Compound & Space group & Case & Method & Remark & Result \\
\hline
Y2VAsO8 & I-4 & - & r2SCANh & - & energy of mixing from YVO4 and YAsO4 in the I41/a structure -1.478 meV/atom \\
Pb3SeTe2 & Pmmn & (010)-oriented surface, slab thickness = 9.5 Å & r2SCAN & - & surface energy 0.23 J/m2 \\
VPtS2Se2 & C2/m & - & rVV10 & - & volume 20.1 Å³/atom \\
Ge4Si3 & Imm2 & P on the Si site (site 6 of 6), 1 of 12 replaced & PET-OMat-S (machine-learned potential) & - & substitution energy 0.27 eV \\
monazite-type calcium selenate & - & F on the O site (site 4 of 4), 1 of 16 replaced & SevenNet-0 (machine-learned potential) & - & substitution energy -0.90 eV \\
Ga5AlP4As2 & Cm & (010)-oriented surface, slab thickness = 17.5 Å & HSE06 & - & computed band gap 1.66 eV \\
Cs2MnF5 & P4/mmm & Cd on the Mn site, 1 of 4 replaced & PBEsol+DMFT & not the ground state & largest lasting moment of a d shell in the paramagnet 3.900 μB; largest instantaneous moment of a d shell 3.960 μB \\
BeCd4SSe4 & R3m & neutral interstitial H, relative to the pure elements, supercell of 40 atoms & PET-OMAD-S (machine-learned potential) & - & defect formation energy 1.01 eV \\
Cu2SnSSe2 & Cmc2_1 & (110)-oriented surface, slab thickness = 11.8 Å & HISS & - & ionization energy 6.05 eV \\
Ca2CrNbO6 & P2_1/c & - & PET-OMat-S (machine-learned potential) & not the ground state; without LO-TO splitting & top optical phonon 763 cm-1 \\
InAl2P2Sb & I-4m2 & - & GW (G0W0@r2SCAN) & - & computed smallest direct gap 1.674 eV \\
ScIrSn & P-62m & - & PBEsol & without LO-TO splitting & top optical phonon 247 cm-1 \\
ZrMnGe & I4/mmm & - & HSE06 & - & computed band gap 0.00 eV \\
Zr3Pd4 & R-3 & Cu substituting for Pd (site 2 of 3), 1 in 16 & PET-MAD-S 1.6 (machine-learned potential) & - & substitution energy 1.10 eV \\
tetragonal indium(II) telluride & I4/mcm & Ca on the In site (10-fold site), 1 of 16 replaced & PBEsol & - & computed gap between filled and empty levels 0.000 eV \\
CsRbHg3Sn2S8 & P1 & - & r2SCAN+D3(BJ)-ATM & - & mean electron mass 0.32 m_e \\
SnHfSi2O7 & C2 & Ge on the Si site, dopant: Ge, 16.7% & optB86b-vdW & - & computed widest gap near the Fermi level 3.087 eV; computed gap between filled and empty levels 3.087 eV \\
TiGe3O8 & P2/m & neutral Ge-on-Ti antisite, relative to the pure elements, supercell of 48 atoms & HSE06 & doubtful: it includes the strain energy of another functional's geometry & defect formation energy 4.71 eV \\
CrIr2 & P-62m & (10-10)-oriented surface, slab thickness = 6.2 Å & PBEsol+SOC & - & surface energy 2.94 J/m2 \\
PtOF2 & Pca21 & - & r2SCAN & - & mean electron mass 1.92 m_e \\
HfNb5C4 & C2/m & (100)-oriented surface, slab thickness = 13.2 Å & mBEEF & - & density of states within about 0.2 eV of the Fermi level 0.543 states/eV per atom \\
SrMnCr2O8 & P-3 & - & HSE06 & not the ground state & computed widest gap near the Fermi level 2.343 eV; computed gap between filled and empty levels 2.343 eV; largest spin moment on one atom 4.221 μB \\
GdPdSb & - & slab cut parallel to the (10-10) plane, ≈8-Å-thick layer & HSE06 & - & largest spin moment on one atom 7.108 μB \\
Sc4BiAs2 & P2_1/m & - & r2SCAN+SOC & - & density of states within about 0.4 eV of the Fermi level 0.585 states/eV per atom \\
CoPt2Rh12 & I4/m & - & PET-OMat-S (machine-learned potential) & - & elastic Debye temperature 432.0 K \\
CoPdNi2 & I-4m2 & (100)-oriented surface, slab thickness = 7.1 Å & r2SCAN & - & density of states within about 0.2 eV of the Fermi level 1.063 states/eV per atom; spin polarisation near the Fermi level -75.77 %; largest spin moment on one atom 2.164 μB \\
BaSrPt2Ga2 & P-3m1 & (11-20)-oriented surface, slab thickness = 8.7 Å & optB88-vdW & - & computed band gap 0.00 eV \\
Ti3Ru & P4/mmm & (110) surface, 6.4 Å film & HSE03 & - & density of states within about 0.2 eV of the Fermi level 0.855 states/eV per atom \\
ScNi6P4 & P-6m2 & neutral P vacancy (6-fold site), 33-atom cell, from the pure elements & MACE-MPA-0 (machine-learned potential) & - & defect formation energy 1.35 eV \\
ZrCo3Si2 & P6/mmm & Sn on the Si site, 1 of 12 replaced & LDA & - & density of states within about 0.4 eV of the Fermi level 0.728 states/eV per atom \\
Sc4IrPd3 & P4/mmm & neutral Pd-on-Sc antisite (next to 8 Pd and 6 Sc), 32-atom cell & r2SCAN & - & mean outward shift of the defect site's first shell of neighbours 0.000 Å; largest shift of a host atom 0.260 Å \\
MgHg2SSe2 & P1 & - & PBEsol & - & bulk modulus 52 GPa \\